Calculated properties

* amorphous ternary oxide containing gallium and zinc in a mole ratio of 5 to 1, O atom (bonded to 3 Ga; 2.38 Å from the defect) at interstitial H (charge -1; as H on metal; nearest metals Ga at 1.6 Å, Ga at 1.6 Å, Ga at 2.9 Å, Ga at 3.0 Å and Ga at 3.3 Å): r²SCAN (remark: such values missed their lab check; a learned potential made the glass; usually not the lowest form at this charge) ¹⁷O QCC (C_Q) 5.52 MHz, η (EFG) 0.23
* Si-N cleavage reaction in silicon nitride wet etching by aqueous OH⁻ (model cluster SiF3-N(SiH3)2), 1 further explicit water, etchant at 1 mol/L, associative path: ωB97M-V/SMD//B3LYP-D4 (remark: this method missed its lab check; with so few waters the barrier may be far off; ωB97M-V's Si-N barriers are far below those from measured etch rates) gas-phase electronic component of the free-energy barrier at 25 °C 119.2 kJ mol⁻¹, continuum solvation contribution to ΔG‡ at 25 °C -18.0 kJ mol⁻¹, zero-point energy contribution to the Gibbs free energy of activation at 25 °C -9.2 kJ mol⁻¹, thermal enthalpy contribution to ΔG‡ at 25 °C -3.7 kJ mol⁻¹, ΔG‡ − ΔH‡ at 25 °C (entropic term, −TΔS‡) 8.0 kJ mol⁻¹
* α-cristobalite SiO2 (101) with 4.9 Q3 silanols/nm², after 2.5 HCl/nm² was added, one impact of a neutral 50 eV Ar atom, incident along the normal, on a line that passes 1.64 Å from O 0.3 Å below the top and 1.97 Å from H at the top, slab at 0 K, depths below the host's highest atom, negative above it: r2SCAN molecular dynamics (remark: one trajectory, not a mean) nearest-neighbor distance of the projectile at t = 26.1 fs 1.89 angstrom, nearest-neighbor distance of the projectile at t = 30.5 fs 2.12 angstrom, nearest-neighbor distance of the projectile at t = 40.1 fs 1.55 angstrom, nearest-neighbor distance of the projectile at t = 49.9 fs 2.12 angstrom, nearest-neighbor distance of the projectile at t = 106.9 fs 2.04 angstrom, nearest-neighbor distance of the projectile at t = 285.9 fs 2.58 angstrom
* cubic trimolybdenum silicide (Pm-3n), freestanding 1.16 nm (100) film, 9 atomic layers, both faces Mo/Si-terminated, 300 K, current along the less conductive in-plane <100> axis: r²SCAN (remark: not checked against measurements) ballistic electrical conductance per unit transverse length 10.6 G₀/nm, G_ballistic/A 0.709 ×10¹⁵ S/m², bulk-normalized ballistic conductance per area 0.858, CRTA conductivity divided by the bulk value at identical τ 0.606
* B2H6 over fluorinated c-In2O3(111) (bixbyite, 3.4 F_br per nm²), coverage 0.56 per nm², intact: RPBE-D3//r2SCAN+rVV10 (remark: not checked against measurements; at best metastable, as a reacted form is lower in r2SCAN+rVV10) ΔE_ads (negative means binding) -0.35 eV
* rhombohedral lanthanum aluminate (R-3c), vacancy–F defect pair (Vac_O–F_O), in the lowest form on its migration path: r²SCAN (remark: rough, as the host's stress is far from linear; a rival form or path lies close; the pair may not be bound; not checked against measurements) algebraically smallest eigenvalue of Pij, the elastic dipole tensor, in the +1 charge state with EF at the valence-band edge (positive if the crystal expands) -2.9 eV, elastic dipole tensor, middle principal component, q = +1, EF at VBM, positive if the defect expands the lattice 0.5 eV, most positive principal value of the elastic dipole tensor for charge state +1, Fermi level pinned at the VBM (positive for an expansive defect) 1.3 eV
* h-boron nitride (P6_3/mmc), H–B defect pair (H_i–B_N), at the measured lattice, charge 0, spin 1/2, about Cs symmetry, nucleus: B with 1 H at 1.38 Å, 2 N at 1.43 Å and 1 B at 1.69 Å, 1.69 Å from the atom with the most spin: HSE06 (remark: in a test radical the isotropic part was over 25% off the all-electron value) ¹¹B isotropic HFCC 121 MHz, ¹¹B anisotropic hyperfine constant b (A∥ = a + 2b) 20.2 MHz
* bare GaAs(110), F atom (bonded to B; F-B 1.34 Å) of intact adsorbed BF3, coverage 0.74 per nm²: PBEsol ΔSCF on r2SCAN+rVV10 geometries (remark: not checked against measurements) F 1s binding energy shift relative to F bonded to B in gas-phase BF3 -3.86 eV